DFT results

compound; symmetry; case; theory; remark; substitutional energy [eV]
AlGa₂InSb₄; Pmm2; germanium incorporated on the antimony sublattice (Ge_Sb) (next to 2 Ga and 2 In), site fraction 1/16; optB88-vdW; doubtful: it includes the strain energy of another functional's geometry; 0.49
CrCaF₄; I4/mcm; oxygen incorporated on the fluorine sublattice (O_F), site fraction 1/16; DFT (PBEsol); -; 0.83
Ge3Si3C2; P3m1; Al substituting for Ge (next to 1 Ge and 3 Si), 1 in 12; SevenNet-l3i5 (machine-learned potential); -; 0.19
TaScN₂; P6₃/mmc; phosphorus incorporated on the nitrogen sublattice (P_N), site fraction 1/16; MACE-MPA-0 (machine-learned potential); -; 3.58
In3PSb2; P3m1; Pb substituting for In (next to 4 Sb), 1 in 12; r2SCAN meta-GGA; -; 1.07
Ga₃As₂Sb; P3m1; tin incorporated on the antimony sublattice (Sn_Sb), site fraction 1/4; LAK; doubtful: it includes the strain energy of another functional's geometry; 0.89
Sn₄LiNaAs₄; P-1; gallium incorporated on the tin sublattice (Ga_Sn) (site 1 of 2), site fraction 1/12; r2SCAN meta-GGA; -; 0.05
Cu₂Li₂SeTe; P4mm; arsenic incorporated on the tellurium sublattice (As_Te), site fraction 1/4; revTPSS; doubtful: it includes the strain energy of another functional's geometry; 0.29
NiCoSi₄; R-3m; copper incorporated on the silicon sublattice (Cu_Si) (10-fold site), site fraction 1/16; PET-OMAD-S (machine-learned potential); -; 1.09
Ga₄PAs₂Sb; P3m1; carbon incorporated on the phosphorus sublattice (C_P), site fraction 1/4; DFT (PBE); doubtful: it includes the strain energy of another functional's geometry; 2.64
InTi₂N₃; P-3m1; carbon incorporated on the nitrogen sublattice (C_N) (next to 3 In and 3 Ti), site fraction 1/12; MACE-MPA-0 (machine-learned potential); -; 1.71
ZnMnS₂; P3m1; iron incorporated on the manganese sublattice (Fe_Mn), site fraction 1/9; PET-OMat-S (machine-learned potential); not the ground state; 0.91